Within PBEsol (partly with r²SCAN force constants) + T-matrix and Boltzmann transport, interstitial F in 4H-SiC (P63mc) (4H polytype, charge +1, no free-carrier scattering, averaged over directions) (remark: the same calculation in r2SCAN missed its lab check on dopants that give free carriers; the defect's scattering is probably a little low; rough, as an atom is too loosely held to be harmonic) is found to have a defect concentration n_d that lowers κ_L by 10% at 300 K of 5.6e+18 per cm³ and a defect concentration n_d that lowers κ_L by 50% at 300 K of 1.3e+20 per cm³. A Zn interstitial defect in zincblende gallium arsenide (charge +1, 1 unpaired electron, no free-carrier scattering) was studied in r²SCAN + T-matrix and Boltzmann transport (remark: this method missed its lab check on dopants that give free carriers; the defect's scattering is probably a little low; leaves out scattering by the defect's spin or reorientation), where its defect concentration n_d that lowers κ_L by 10% at 300 K equals 1e+19 per cm³ and its defect concentration n_d that lowers κ_L by 50% at 300 K equals 1.7e+20 per cm³.